r²SCAN+rVV10 gives a free-standing (0001) film of 5 cation layers cut from layered hexagonal (P63/mmc) AlN (indices based on a 3.3 × 3.3 × 4.1 Å unit cell, bare surfaces) (remark: not checked against measurements) a diagonal component of the surface stress tensor along the 3.29 Å cell edge (tension positive) of 4.57 N/m, a tension-positive surface stress at right angles to the cell's 3.29 Å side of 4.57 N/m and a shear surface stress along the 3.29 Å cell edge (absolute value) of 0.00 N/m.